Relaxed structures from a DFT study of an O vacancy near the interface of amorphous Al2O3 on β-Ga2O3(-201)

They can include metastable forms and reference structures, such as a clean host or a free molecule. Learned potentials proposed many of the starting structures, and made any amorphous part.

A reaction's end (Al48Ga60H2O161, charge +2), relaxed in HSE06:
271
Lattice="10.5862 0 0 0.3246 10.5813 0 0 0 25.3893" pbc="T T T"
Al 0.464 9.934 0.022
Ga 5.974 8.682 0.114
Ga 3.678 6.657 0.205
Ga 9.881 2.255 0.345
Ga 7.838 0.142 0.42
Ga 1.688 4.236 0.425
O 3.372 4.856 0.821
O 5.446 6.945 0.78
O 7.603 9.08 1.038
O 0.988 2.675 1.085
O 0.397 5.515 1.071
O 4.765 9.947 1.107
O 9.597 0.467 1.179
O 3.884 1.905 1.235
O 6.212 4.01 1.152
O 8.393 6.132 1.165
O 6.653 1.425 1.265
O 2.62 7.682 1.293
O 10.489 8.49 1.318
O 1.85 10.424 1.321
O 8.832 3.376 1.431
Ga 6.456 5.886 2.001
Ga 4.34 3.76 2.068
Ga 3.22 9.272 2.148
Ga 2.08 1.599 2.219
Ga 1.041 7.181 2.229
Ga 8.692 8.024 2.176
Ga 5.075 0.788 2.397
Ga 7.271 2.897 2.461
Ga 9.385 4.945 2.464
Ga 10.849 10.104 2.62
O 4.941 5.308 3.118
O 2.769 3.205 3.166
O 7.121 7.359 3.153
O 3.323 0.386 3.297
O 5.508 2.522 3.328
O 9.895 6.712 3.26
O 7.669 4.636 3.353
O 2.068 6.036 3.442
O 4.281 8.194 3.436
O 1.489 8.826 3.408
O 0.629 1.073 3.488
O 9.262 9.447 3.458
O 6.446 10.262 3.526
O 8.312 1.775 3.616
O 10.517 3.942 3.588
Ga 3.786 6.494 3.934
Ga 5.988 8.535 3.998
Ga 7.793 0.101 4.135
Ga 10.006 2.267 4.112
Ga 1.662 4.357 4.05
Ga 3.215 0.512 5.139
Ga 9.762 6.877 5.115
Ga 5.386 2.645 5.169
Ga 7.56 4.772 5.183
Ga 1.399 8.935 5.232
O 4.899 0.971 5.745
O 9.254 5.216 5.746
O 7.068 3.097 5.766
O 0.843 7.277 5.765
O 3.062 9.446 5.781
O 1.503 4.478 5.934
O 3.673 6.602 5.865
O 5.871 8.708 5.902
O 7.699 0.252 5.991
O 2.094 1.693 5.998
O 9.885 2.384 5.981
O 4.246 3.829 5.96
O 6.426 5.952 5.968
O 8.623 8.037 5.969
O 10.823 10.139 6.005
Ga 0.522 1.12 6.947
Ga 10.298 4.14 6.939
Ga 4.861 5.381 6.928
Ga 1.911 6.229 6.944
Ga 4.11 8.347 6.924
Ga 8.119 2.023 6.955
Ga 2.701 3.25 6.956
Ga 7.059 7.486 6.952
Ga 9.246 9.568 6.96
Ga 6.265 10.474 6.96
O 9.337 0.773 7.967
O 6.593 1.432 8.034
O 0.916 2.901 7.978
O 8.755 3.541 8.035
O 3.111 5.028 7.982
O 0.36 5.631 8.032
O 5.281 7.129 7.971
O 2.533 7.784 7.963
O 7.46 9.236 7.996
O 4.72 9.895 7.993
O 3.725 2.205 8.248
O 5.896 4.323 8.234
O 8.085 6.428 8.246
O 10.27 8.528 8.247
O 1.499 0.118 8.313
Ga 3.239 0.51 8.749
Ga 5.424 2.635 8.765
Ga 7.594 4.753 8.773
Ga 9.788 6.844 8.784
Ga 1.389 8.967 8.758
Ga 9.057 0.921 9.748
Ga 0.761 3.209 9.762
Ga 2.993 5.177 9.832
Ga 5.168 7.263 9.816
Ga 7.328 9.383 9.844
H 8.08 1.995 10.422
O 2.46 3.502 10.39
O 4.676 5.599 10.419
O 6.847 7.708 10.419
O 9.024 9.84 10.401
O 0.145 1.523 10.508
O 3.111 0.636 10.639
O 4.006 8.433 10.625
O 1.272 9.116 10.642
O 5.859 0.008 10.657
O 5.365 2.752 10.661
O 10.193 4.288 10.683
O 7.483 4.835 10.671
O 1.841 6.355 10.664
O 9.664 7.011 10.671
H 10.363 1.909 11.367
Ga 3.482 2.427 11.64
Ga 10.089 8.761 11.644
Ga 4.639 9.944 11.625
Ga 1.43 0.198 11.674
Ga 5.693 4.545 11.664
Ga 0.296 5.835 11.703
Ga 7.875 6.716 11.701
Ga 2.474 7.859 11.676
Ga 6.31 1.508 11.814
Ga 8.679 3.894 11.851
O 1.932 1.821 12.582
O 9.749 2.515 12.65
O 4.129 3.955 12.621
O 10.707 10.327 12.584
O 6.996 3.247 12.717
O 6.338 6.065 12.672
O 8.53 8.228 12.653
O 2.896 9.586 12.7
O 7.537 0.467 12.783
O 4.668 1.185 12.757
O 9.12 5.483 12.815
O 0.69 7.558 12.792
O 5.695 8.906 12.835
O 1.3 4.689 12.852
O 3.484 6.832 12.95
Ga 9.217 0.881 13.387
Ga 0.83 3.022 13.406
Ga 7.362 9.375 13.438
Ga 2.981 5.145 13.466
Ga 5.178 7.264 13.479
Al 2.796 9.717 14.483
Al 4.639 1.204 14.582
Al 6.9 3.374 14.572
Al 0.563 7.663 14.631
Al 9.146 5.533 14.656
O 4.451 10.137 14.94
O 6.287 1.749 14.958
O 8.585 3.876 14.994
O 1.292 0.253 15.125
O 0.2 5.992 15.12
O 9.082 0.993 15.183
O 0.702 2.891 15.196
O 5.681 4.532 15.201
O 2.16 8.235 15.193
O 2.878 5.032 15.263
O 8.005 6.698 15.327
O 5.343 7.376 15.314
O 7.262 9.516 15.261
O 3.499 2.315 15.371
O 9.971 8.774 15.406
Al 6.432 6.081 15.941
Al 1.826 1.706 16.026
Al 7.27 0.699 16.148
Al 4.051 3.898 16.129
Al 9.636 2.751 16.219
Al 5.553 9.06 16.186
Al 10.484 10.364 16.201
Al 1.373 5.181 16.477
Al 8.449 8.308 16.457
O 5.608 0.159 17.03
O 7.936 2.33 16.973
Al 2.325 8.327 17.019
O 0.1 1.392 17.115
O 10.489 4.179 17.174
O 8.701 10.245 17.25
O 6.742 8.103 17.347
O 3.942 9.06 17.26
O 2.661 4.201 17.439
O 6.938 5.256 17.395
O 1.483 6.797 17.352
O 1.025 9.491 17.451
O 2.585 1.037 17.551
O 5.093 3.529 17.664
O 9.299 7.196 17.71
Al 4.075 0.147 17.928
Al 6.973 3.41 18.087
Al 1.057 0.45 18.309
Al 8.215 5.936 18.381
Al 3.817 4.122 18.745
Al 0.317 7.404 18.716
Al 7.785 0.5 18.875
Al 10.221 4.092 18.918
O 8.469 4.238 18.962
O 6.635 1.899 19.138
Al 6.619 8.251 19.135
O 10.686 5.734 19.558
O 2.106 7.907 19.598
O 4.374 0.438 19.664
O 4.172 5.567 19.669
O 7.477 6.788 19.731
O 4.916 8.338 19.713
O 7.545 9.605 19.728
O 0.469 2.854 19.842
O 9.15 0.67 19.904
O 10.303 8.576 19.929
O 1.166 0.165 19.967
O 3.484 2.927 19.994
Al 3.602 7.177 20.132
Al 5.223 2.059 20.274
Al 1.937 3.054 20.818
Al 4.414 9.71 20.801
Al 10.529 1.26 20.926
Al 1.234 9.096 20.852
Al 9.067 9.58 20.895
O 5.809 3.71 20.951
Al 5.027 5.291 21.343
Al 0.318 5.802 21.313
Al 7.983 6.479 21.411
O 1.659 4.644 21.661
O 9.236 5.219 21.839
O 4.089 6.853 21.807
O 2.914 9.409 21.762
O 8.652 8.012 21.929
O 10.602 10.222 21.93
O 5.418 1.462 21.963
O 1.561 1.815 21.954
O 0.911 7.305 21.993
O 6.403 6.229 22.081
O 5.539 9.311 22.087
O 9.492 2.194 22.244
O 8.148 10.522 22.334
Al 6.161 0.055 22.753
Al 5.605 3.122 22.752
O 4.284 4.389 22.751
Al 5.482 7.636 22.828
Al 8.887 3.719 22.906
Al 9.261 0.635 23.224
Al 2.646 4.748 23.16
O 7.187 3.683 23.483
Al 3.104 9.398 23.554
Al 1.732 1.711 23.677
Al 0.98 7.361 23.727
Al 8.626 8.291 23.674
O 6.918 7.963 23.988
O 3.049 0.521 24.096
O 2.053 3.4 24.144
O 2.192 6.119 24.211
O 9.867 7.036 24.237
O 4.265 8.146 24.189
O 1.528 8.94 24.263
O 0.236 1.02 24.364
O 5.265 2.406 24.399
O 9.739 4.138 24.419
O 9.414 9.721 24.413
O 6.19 10.49 24.504
O 8.259 1.667 24.686
Al 4.483 0.965 25.135
Al 6.812 2.866 25.132
Al 9.583 5.656 25.293

A reaction's end (Al48Ga60H2O161, charge +2), relaxed in HSE06:
271
Lattice="10.5862 0 0 0.3246 10.5813 0 0 0 25.3893" pbc="T T T"
Al 0.458 9.942 0.021
Ga 5.969 8.687 0.112
Ga 3.677 6.659 0.195
Ga 9.878 2.26 0.344
Ga 7.834 0.145 0.418
Ga 1.686 4.239 0.422
O 3.37 4.859 0.82
O 5.444 6.948 0.777
O 7.598 9.084 1.039
O 0.986 2.68 1.085
O 6.214 4.013 1.15
O 0.395 5.52 1.071
O 4.76 9.948 1.108
O 9.593 0.47 1.18
O 3.882 1.908 1.237
O 8.391 6.135 1.168
O 6.649 1.427 1.267
O 2.62 7.679 1.29
O 10.483 8.491 1.321
O 1.846 10.429 1.321
O 8.833 3.38 1.434
Ga 6.459 5.888 1.992
Ga 4.339 3.757 2.064
Ga 3.217 9.272 2.141
Ga 2.075 1.601 2.221
Ga 1.04 7.176 2.219
Ga 8.691 8.029 2.176
Ga 5.071 0.79 2.394
Ga 7.267 2.904 2.458
Ga 9.383 4.947 2.465
Ga 10.844 10.109 2.622
O 4.949 5.302 3.108
O 2.771 3.203 3.166
O 7.123 7.358 3.15
O 3.32 0.384 3.301
O 5.508 2.521 3.332
O 9.9 6.711 3.268
O 7.675 4.633 3.362
O 2.068 6.035 3.447
O 4.282 8.192 3.438
O 1.498 8.822 3.388
O 0.622 1.082 3.488
O 9.254 9.452 3.458
O 6.438 10.261 3.523
O 8.307 1.782 3.609
O 10.519 3.947 3.588
Ga 3.795 6.484 3.917
Ga 5.992 8.532 3.989
Ga 7.783 0.114 4.123
Ga 9.996 2.277 4.11
Ga 1.665 4.351 4.051
Ga 3.235 0.494 5.143
Ga 9.788 6.846 5.124
Ga 5.397 2.635 5.177
Ga 7.579 4.753 5.196
Ga 1.431 8.91 5.205
O 4.914 0.957 5.749
O 7.078 3.082 5.779
O 9.273 5.195 5.763
O 3.703 6.573 5.846
O 0.865 7.272 5.777
O 3.079 9.425 5.787
O 1.509 4.457 5.939
O 5.896 8.7 5.9
O 10.842 10.122 5.929
O 7.699 0.257 5.983
O 2.112 1.67 6.011
O 9.876 2.382 5.983
O 4.252 3.803 5.98
O 6.453 5.939 5.986
O 8.657 8.012 5.993
Ga 0.518 1.114 6.87
Ga 4.881 5.359 6.932
Ga 1.936 6.173 6.907
Ga 4.168 8.322 6.887
Ga 9.26 9.58 6.875
Ga 8.12 2.021 7.006
Ga 2.697 3.234 6.991
Ga 10.302 4.133 6.998
Ga 7.078 7.48 6.973
Ga 6.271 10.478 6.984
O 9.396 0.703 7.912
O 2.635 7.678 7.942
O 6.588 1.438 8.047
O 0.905 2.885 8.006
O 3.115 4.993 7.985
O 0.36 5.683 8.017
O 5.315 7.123 7.971
O 7.484 9.251 8.001
O 4.702 9.89 7.992
O 8.743 3.54 8.054
O 5.902 4.318 8.247
O 1.458 0.023 8.313
O 3.716 2.178 8.261
O 8.107 6.443 8.265
O 10.325 8.618 8.315
Ga 3.213 0.494 8.779
Ga 5.407 2.634 8.78
Ga 7.596 4.77 8.79
Ga 9.801 6.886 8.806
Ga 1.549 8.802 8.767
Ga 9.992 0.096 9.508
Ga 2.957 5.17 9.837
Ga 5.157 7.287 9.82
Ga 0.714 3.041 9.854
Ga 7.355 9.455 9.851
H 8.025 2.121 10.056
O 2.43 3.5 10.408
O 4.65 5.619 10.412
O 6.836 7.761 10.418
O 0.301 1.345 10.465
O 9.052 9.822 10.476
H 8.368 1.79 10.637
O 1.819 6.4 10.64
O 3.952 8.456 10.596
O 1.192 9.166 10.589
O 5.853 0.038 10.669
O 3.119 0.66 10.655
O 5.369 2.769 10.669
O 10.184 4.257 10.682
O 7.48 4.846 10.682
O 9.651 7.006 10.688
Ga 4.606 9.963 11.613
Ga 1.364 0.316 11.723
Ga 3.458 2.456 11.662
Ga 5.678 4.563 11.66
Ga 0.287 5.812 11.673
Ga 7.847 6.726 11.694
Ga 2.446 7.886 11.711
Ga 10.055 8.734 11.759
Ga 6.255 1.527 11.87
Ga 8.694 3.911 11.884
O 4.12 3.983 12.624
O 1.952 1.861 12.663
O 6.967 3.266 12.719
O 6.311 6.087 12.663
O 8.483 8.217 12.695
O 2.846 9.611 12.681
O 10.702 10.295 12.666
O 7.521 0.484 12.77
O 4.635 1.205 12.785
O 9.683 2.584 12.757
O 1.287 4.714 12.849
O 9.105 5.512 12.823
O 0.688 7.567 12.801
O 5.658 8.928 12.826
O 3.466 6.849 12.952
Ga 9.208 0.918 13.36
Ga 0.778 3.049 13.402
Ga 7.325 9.404 13.439
Ga 2.964 5.159 13.475
Ga 5.159 7.282 13.484
Al 2.766 9.741 14.473
Al 4.617 1.221 14.61
Al 6.879 3.398 14.575
Al 9.125 5.557 14.664
Al 0.552 7.673 14.651
O 4.421 10.15 14.939
O 6.271 1.77 14.959
O 8.548 3.913 15.025
O 1.271 0.273 15.136
O 10.769 6.004 15.127
O 9.056 0.999 15.176
O 0.688 2.924 15.207
O 5.659 4.555 15.207
O 2.148 8.255 15.192
O 2.862 5.053 15.27
O 7.986 6.721 15.338
O 5.326 7.396 15.316
O 7.235 9.539 15.26
O 3.485 2.336 15.392
O 9.956 8.783 15.413
Al 1.806 1.733 16.029
Al 6.416 6.102 15.95
Al 7.267 0.716 16.138
Al 4.036 3.92 16.136
Al 9.618 2.769 16.218
Al 5.532 9.081 16.188
Al 10.472 10.385 16.184
Al 1.353 5.191 16.48
Al 8.433 8.327 16.462
O 5.583 0.183 17.023
O 7.923 2.337 16.985
Al 2.311 8.346 17.019
O 0.077 1.408 17.116
O 10.47 4.197 17.183
O 8.678 10.252 17.25
O 6.722 8.121 17.348
O 3.926 9.078 17.267
O 2.647 4.221 17.448
O 6.918 5.272 17.403
O 1.467 6.815 17.35
O 1.007 9.505 17.45
O 2.563 1.057 17.555
O 5.079 3.543 17.67
O 9.282 7.211 17.716
Al 4.054 0.168 17.928
Al 6.958 3.422 18.09
Al 1.034 0.463 18.306
Al 8.2 5.949 18.382
Al 3.804 4.135 18.749
Al 0.3 7.418 18.713
Al 7.771 0.515 18.869
Al 10.204 4.105 18.923
O 8.451 4.252 18.969
O 6.621 1.911 19.142
Al 6.605 8.265 19.136
O 10.672 5.748 19.56
O 2.094 7.919 19.602
O 4.359 0.451 19.666
O 4.161 5.579 19.675
O 7.463 6.803 19.733
O 4.904 8.349 19.718
O 7.531 9.619 19.729
O 0.452 2.867 19.846
O 9.134 0.68 19.904
O 10.292 8.588 19.93
O 1.151 0.178 19.964
O 3.472 2.94 19.998
Al 3.589 7.189 20.135
Al 5.209 2.07 20.275
Al 1.923 3.063 20.817
Al 1.223 9.109 20.848
Al 4.402 9.722 20.8
Al 10.515 1.271 20.922
Al 9.054 9.592 20.891
O 5.798 3.721 20.955
Al 5.017 5.302 21.344
Al 0.308 5.814 21.312
Al 7.973 6.489 21.409
O 1.648 4.653 21.662
O 9.226 5.229 21.841
O 4.078 6.864 21.811
O 2.902 9.421 21.762
O 8.643 8.021 21.928
O 10.591 10.233 21.93
O 5.407 1.473 21.965
O 1.551 1.824 21.953
O 0.902 7.314 21.996
O 6.394 6.239 22.083
O 5.525 9.322 22.09
O 9.482 2.202 22.246
O 8.138 10.529 22.337
Al 6.151 0.065 22.751
Al 5.596 3.132 22.752
O 4.277 4.401 22.757
Al 5.474 7.646 22.826
Al 8.88 3.728 22.904
Al 9.253 0.642 23.222
Al 2.636 4.756 23.157
O 7.18 3.69 23.483
Al 3.097 9.405 23.552
Al 1.725 1.717 23.674
Al 0.973 7.368 23.727
Al 8.619 8.299 23.671
O 6.911 7.972 23.987
O 3.041 0.528 24.097
O 2.047 3.406 24.142
O 2.185 6.124 24.213
O 9.86 7.045 24.24
O 4.258 8.153 24.19
O 1.522 8.946 24.265
O 0.23 1.028 24.365
O 5.258 2.415 24.4
O 9.733 4.144 24.419
O 9.408 9.728 24.414
O 6.184 10.498 24.505
O 8.254 1.673 24.689
Al 4.477 0.972 25.131
Al 6.809 2.869 25.127
Al 9.579 5.662 25.292
